First-principles data

r2SCAN predicts that VMnRuZn in F-43m, No. 216 has a Drude plasma energy ħΩ_p of 3.81 eV, an rms Fermi velocity ⟨v_F²⟩^(1/2) of 3.10 ×10⁵ m/s, a bulk resistivity × electron mean free path of 12.1 ×10⁻¹⁶ Ω m² and a current spin polarisation P of -36 %.

r²SCAN shifted to the HSE06 gap gives SrCrSeO₆ in C2, No. 5 a long-wavelength refractive index of 1.98, a clamped-ion dielectric permittivity ε(∞) of 3.93, a RI at 589 nm of 2.05, a birefringence in the long-wavelength limit of 0.198, a 589 nm birefringence of 0.243 and a constringence of 16.